Within r²SCAN, B2CFe2Y2 (space group C2/m, No. 12) is found to have an occupied C 2p band center relative to the Fermi level of -3.93 eV.
Ga3MgNi4Y2 (space group P-4m2, No. 115) was studied in r²SCAN, where its d ln μ/d ln V of the magnetic moment μ equals 2.97 and its bulk modulus under hydrostatic loading equals 106 GPa.
Within r2SCAN+U, K4La3O8Pu (space group R-3m, No. 166) is found to have an E_f of -2.9 eV/atom.
Cl6Li2NaTl (space group R3, No. 146) was studied in r²SCAN, where its E_f equals -1.6 eV/atom.
Within r²SCAN, PdY2Zn16 (space group R3m, No. 160) is found to have an Y-4d N(E_F) per eV per Y atom of 1.03, a Pd-4d N(E_F) per eV per Pd atom of 0.18 and a Zn-3d N(E_F) per eV per Zn atom of 0.008.
Within r²SCAN, YRh3Sn2 (space group P6/mmm) is found to have an absorption cross section per particle volume (C_abs/V) for a small sphere immersed in water, 400 to 700 nm of 22 μm²/μm³ and an absorption cross section per particle volume (C_abs/V) for a small sphere immersed in water, 700 to 1350 nm of 3.6 μm²/μm³.
Within r2SCAN shifted to the HSE06 gap, FOY (space group Pbca, No. 61) is found to have a photon energy hν at the 1 per micron onset of direct absorption of 6.97 eV, a calculated absorption onset relative to the band gap of 0.34 eV, a photon energy hν at the 10 per micron onset of direct absorption of 7.40 eV, a direct optical absorption coefficient α at λ = 589 nm of 0.00 per μm and an ideal solar conversion efficiency of a 0.5 micron thick PV cell without phonon-assisted absorption of 0.0 %.
Within r2SCAN+rVV10, BiFrHgTe3 (space group Cmcm, No. 63) is found to have an average volume per atom of 38 Å3/atom.
Within HSE, B2S4Sr (space group I4/m, No. 87) is found to have a calculated E_g^dir of 3.84 eV and a calculated E_gap with SO coupling of 3.80 eV.
C2Sc2V (space group C2/c, No. 15) was studied in r²SCAN, where its average net Bader charge per Sc atom equals 1.51 e, its average net Bader charge per V atom equals 1.04 e and its average net Bader charge per C atom equals -2.03 e.
In2Pd5Zn (space group Pbam, No. 55) was studied in r²SCAN, where its absorption cross section per particle volume (C_abs/V) for a small sphere immersed in water, 400 to 700 nm equals 22 μm²/μm³ and its absorption cross section per particle volume (C_abs/V) for a small sphere immersed in water, 700 to 1350 nm equals 3.3 μm²/μm³.
Within r²SCAN, Au3Ca2CuGa4 (space group P-4m2, No. 115) is found to have an interband part of Im ε(ω) at a photon energy of 3 eV of 5.3 and an interband part of Im ε(ω) at a photon energy of 5 eV of 5.9.